Crystal; Space group; Method; Remark; Result
β-germanium disulfide; -; r2SCAN+rVV10; without LO-TO splitting; highest phonon wavenumber at q = 0 (without LO–TO splitting) 455 cm-1
Au3Bi; I4/mmm; r2SCAN; -; "crystal density 16.26 g cm⁻³; average nearest-neighbour interatomic distance 3.062 Å; cell parameter a 4.330 Å; length of lattice vector c 8.715 Å; average nearest-neighbor distance at the 12-coordinate Au site 3.068 Å"